Calculated properties

- L12 YPt3 [Pm-3m]: GGA-PBEsol electronic density of states near the Fermi level (within about 0.2 eV) 0.684 states/eV per atom, Fermi velocity averaged over the Fermi surface 4.060 10⁵ m/s
- AlInGa4N6 (aluminum indium gallium nitride) [Cm], +2.25% shear strain between [100] and [010]: SevenNet-l3i5 (machine-learned potential) energy difference ΔE with respect to the unstrained lattice 1.616 meV per atom, tangential stress 1.890 GPa
- Pr2SnAu2 intermetallic [P4/mbm]: PET-OMat-S (machine-learned potential) volume per atom 26.3 A^3/atom
- gallium(III) phosphide (GaP), on the lattice of GaAs: MACE-MPA-0 (machine-learned potential) B0 42 GPa [observed: unstrained GaP (cubic, F-43m): bulk modulus 89 GPa]